{"compound": "MoRu2Si", "space_group": "P4/mmm", "method": "DFT (PBEsol)", "K0 [GPa]": 297}
{"compound": "chalcopyrite magnesium germanium arsenide", "system": "substitutional Au on the Mg site, 1 in 8", "method": "HSE06 hybrid DFT", "theoretical width of the largest electronic gap close to EF [eV]": 0.985, "theoretical gap between the highest occupied and lowest unoccupied levels [eV]": 0.000}
{"compound": "MgCoO3", "space_group": "R-3", "system": "(10-11) surface, 8.1 Å film", "method": "HISS", "theoretical E_gap [eV]": 3.34}
{"compound": "MgCdHgS₃(0 1 0) surface", "space_group": "Imm2", "system": "4.1 Å film", "method": "r2SCAN+rVV10+SOC", "valence band maximum below the vacuum level [eV]": 6.08}
{"compound": "Ti₂Co₃Ga", "space_group": "P3̄m1", "method": "r2SCAN+rVV10", "DOS within ~0.4 eV of EF [states/eV per atom]": 0.357, "spin polarisation near the Fermi level [%]": 75.89, "highest spin magnetic moment among all atomic sites [Bohr magnetons]": 1.226}
{"compound": "Nb₂Se", "space_group": "P4/nmm", "system": "ultrathin sheet, 1 layer", "method": "r2SCAN meta-GGA", "remark": "doubtful: it includes the strain energy of another functional's geometry", "formation energy [eV per atom]": -0.61}
{"compound": "CdSn₂I₆", "space_group": "C2/m", "system": "ultrathin sheet, 1 layer", "method": "HSE12s", "valence band maximum below the vacuum level [eV]": 6.24}
{"compound": "Au3SnBi3", "space_group": "R-3", "system": "(0001) surface, 11.3 Å film", "method": "DFT-LDA", "theoretical E_gap [eV]": 0.00}